{"formula": "tetragonal MnNi5S", "sg": "P4/mmm", "xc": "r2SCAN", "EFG tensor eigenvalue Vzz for Mn [×10²¹ V/m²]": -0.57, "quadrupole asymmetry parameter for manganese": 0.00, "Mn quadrupolar coupling magnitude [MHz]": 4.52, "highest-frequency Mn NQR line [MHz]": 1.36, "EFG tensor eigenvalue Vzz for S [×10²¹ V/m²]": 1.64, "quadrupole asymmetry parameter for sulfur": 0.00}
{"formula": "monoclinic Rb2Ba3Br8", "sg": "C2/m", "xc": "r²SCAN+rVV10", "volume per atom [Å³/atom]": 46.4}